Computed values

1. Ga2InN3 (Cmc2_1, no. 36): DFT-r2SCAN me*[001] 0.14 m₀, me* along b 0.15 m₀, electron effective mass along a 0.15 m₀